Crystal; Symmetry; System; Functional; Result
Nb2Cr3Al; R-3m; Sn substituting for Al, 1 in 4; PBEsol; ΔE_sub 1.08 eV
monoclinic ordered WS0.25Te1.75; Cm, No. 8; neutral tellurium-on-tungsten antisite (site 3 of 4), 24-atom cell; rVV10; calculated E_gap (HOMO-LUMO) 0.000 eV